First-principles data

wurtzite BeO (P63mc), B on Be's site, net spin 0 μB at charge +1 and 1 μB at charge 0; HSE06 (remark: one charge is never the lowest (negative U)); mass-weighted displacement ΔQ between charge states +1 and 0 2.78 amu^½ Å; largest single-atom relaxation between charge states +1 and 0 0.67 angstrom
OH-covered a-HfO2 with 6.7 OH sites per nm², reaction O-AlCl2* + H2O → O-AlCl(OH)* + HCl (co-reactant's ligand exchange; following O-H* + AlCl3 → O-AlCl2* + HCl; the grafted Al is bonded to one O and one OH of the surface), 1.19 nm² cell; r2SCAN+rVV10 (remark: one patch of a glass that a learned potential made); vibrational zero-point contribution to the energy barrier from the adsorbed state -0.03 eV; zero-point energy of the transition state relative to that of the isolated reactants 0.09 eV; zero-point correction to the adsorption energy of the unreacted molecule 0.12 eV; zero-point energy correction to the reaction energy (separated reactants to separated products) -0.08 eV
a single Ti adatom on bare RuAl(110), unreacted with the surface; r2SCAN+rVV10 (remark: this method missed its lab check; the program warned about an electronic state; the slab's magnetism may be an artefact); atomic binding energy to the surface, referenced to the atom in vacuum (positive if bound) 5.60 eV
niobium trialuminide (#139), vacancy-mediated migration of cobalt, on Al's site, paired with a vacancy of Al; r²SCAN; Bader atomic charge of cobalt in the transition-state configuration -0.56 e; transition-state cobalt magnetic moment 2.02 μ_B; relaxation volume at the saddle point -3.0 Å3; closest Co-Al contact in the saddle-point configuration 2.52 angstrom; closest Co-Nb contact in the saddle-point configuration 2.66 angstrom
Ru(0001) slab with an ordered (2×2) overlayer of O adatoms in threefold hcp positions (¼ monolayer), surface O atom (bonded to Ru, and to W of the adsorbate; 1.0 Å above the adsorbate-free surface's top heavy atom) beside reacted WCl6 (split into Cl4W (on O and Ru) and 2 × Cl (on Ru)), coverage 0.99 per nm²; RPBE ΔSCF on r2SCAN+rVV10 geometries (remark: its lab check passed, but had no case like this; other products may be lower); EB(O 1s) (EF = 0, calibrated to one experimental line) 530.52 eV
initially bare InP(110), after adsorbing 8.2 Br per nm², removal of one surface atom as PBr3(g), 1.47 nm² cell; rev-vdW-DF2//r2SCAN+rVV10 (remark: not checked against measurements; a rebuilt layer, which a real surface needn't reach; an upper bound); minimum removal energy over the sites sampled, any ligands coming from the surface 3.28 eV
gaseous Ru(allyl)I(CO)3, name: (allyl)tricarbonyliodoruthenium; binary-encounter-Bethe (BEB) theory on G0W0 levels//ωB97X-D3(BJ) (remark: not checked against measurements); σ_ion (total, electron impact, 70 eV) 28.2 Å²; σ_ion (total, electron impact, 100 eV) 27.4 Å²; σ_ion (total, electron impact, 200 eV) 22.0 Å²; σ_ion (total, electron impact, 500 eV) 13.0 Å²; σ_ion (total, electron impact, 1000 eV) 7.95 Å²
β-silicon nitride (#176), silicon-site titanium adjacent to a silicon-on-nitrogen antisite, charge +2, Cs symmetry, atom: the defect's Si, with 4 N as neighbours; r²SCAN (remark: the ground state's spin is unsure); largest eigenvalue of the on-site force-constant matrix (all other atoms held fixed) 52.1 eV/Å²; on-site force constant along the intermediate principal axis (all other atoms fixed) 35.1 eV/Å²; on-site force constant along the softest direction (all other atoms fixed) 14.0 eV/Å²
titanium disilicide (#63), vacancy-mediated migration of gold, on Si's site, paired with a vacancy of Si, axes a < c < b; RPBE on r2SCAN geometries (remark: the same calculation in r2SCAN missed its lab check); activation energy of diffusion at a fixed vacancy concentration 1.08 eV
gaseous TeH(NiPr2), name: (diisopropylamido)hydridotellurium; r2SCAN-D4//ωB97X-D3(BJ) (remark: not checked against measurements; the ion is at best metastable); AIE 6.85 eV
a free-standing (011) film of 8 cation layers cut from monoclinic (P21/c) Hf0.5Zr0.5O2, Hf and Zr in alternate planes, with 1 × (O added as a peroxide) on each face per 38 Å² cell; r2SCAN+rVV10 (remark: not checked against measurements; the k-mesh can miss a band edge); IE (higher-E_vac face) 7.09 eV; ionization energy of the surface with the lower vacuum level 6.95 eV; E_vac − E_CBM at the surface with the higher vacuum level 3.23 eV; depth of the conduction band minimum below the lower of the two surface vacuum levels 3.08 eV; calculated bandgap energy (counting any surface states) 3.87 eV
wurtzite aluminum nitride, aluminum-site scandium adjacent to aluminum-site hafnium, charge -1, spin 1, about Cs symmetry, nucleus: N with 2 Al at 1.80 Å, 1 Hf at 2.05 Å and 1 Sc at 2.15 Å, 2.05 Å from the atom with the most spin; r2SCAN on HSE06 geometries (remark: in a test radical the isotropic part was over 25% off the all-electron value); isotropic hyperfine parameter A_iso of ¹⁴N 0.59 MHz; nitrogen-14 anisotropic hyperfine parameter (A∥ − a)/2 -0.87 MHz
α-cristobalite SiO2(101) with 4.9 single silanols per nm², band of the C-H stretch of CH bonded to two C and Ru (5 modes per cell) at the reacting site before the step O-Ru(C5H5)* + HCOOH → O-Ru(O2CH)* + CpH (earlier: RuCp2 binds at O-H and loses Cp as CpH), 1.6 nm² cell; PBEsol (remark: not checked against measurements); per-cell infrared absorption intensity for light polarized normal to the surface 4.4 km/mol
the reaction WO2Cl2* → WO2Cl* + Cl* on Si-terminated tetragonal WSi2(112) precovered with 8.0 Cl per nm², 1.24 nm² cell; harmonic transition-state theory on r2SCAN+rVV10//rev-vdW-DF2 (remark: the same calculation in rev-vdW-DF2 missed its lab check on clean surfaces' barriers; the surface itself rearranges; the layer rearranges into a higher form than its reference, and a lower one may exist; an adsorbed state may be short-lived; the layer has a lower arrangement that the search missed; the saddle has no imaginary mode on a rigid slab; may include a further rebuilding of the surface; may be too fast, as any rise to the separated fragments isn't counted); 200 °C forward rate constant, log10(k/s⁻¹) 10.5; 300 °C forward rate constant, log10(k/s⁻¹) 10.8; 400 °C forward rate constant, log10(k/s⁻¹) 11.1
amorphous Ga-Zn oxide (Ga:Zn = 1:2), Zn atom (bonded to 4 O at 1.89 to 2.05 Å), defect-free, quenched sample 7; r²SCAN (remark: such values missed their lab check; a learned potential made the glass); C_Q (e²qQ/h) of ⁶⁷Zn 20.7 MHz; EFG asymmetry parameter η 0.46
Ge(100)-(2×1), with one OH and one H on each dimer, and every OH on the same side of the row, reaction O-H* + Zr(NMe2)4 → O-Zr(NMe2)3* + HNMe2 (first ligand exchange), 1.28 nm² cell; HSE06-D3(BJ)//r2SCAN+rVV10 with a ωB97M-V cluster correction (remark: not checked against measurements); adsorption energy prior to reaction, negative for binding -1.39 eV; E(separated products) − E(separated reactants) -1.47 eV; energy of reaction from isolated reactants to adsorbed products, before any product desorbs -2.46 eV; E_des (product) 0.98 eV